Simulation summary

HfO2/SiO2 on Si0.75Ge0.25(001) strained to Si, Ge atom (bonded to 2 Si at 2.33 to 2.38 Å, 1 Al at 2.38 Å and 1 Ge at 2.42 Å; bonded to the added Al; 1.8 Å into the Si0.75Ge0.25 from the Si0.75Ge0.25/SiO2 interface at the channel's lower face) at a Si dangling bond (backed by two Ge and one O) with Al in place of the Si (charge 0; 0.7 Å into the Si0.75Ge0.25 from the Si0.75Ge0.25/SiO2 interface at the channel's lower face) in a stack by HSE06 (remark: one small model of the interface; the alloy is an ordered stand-in) -> intrinsic-atomic-orbital (IAO) charge of Ge (ground state) -0.31 e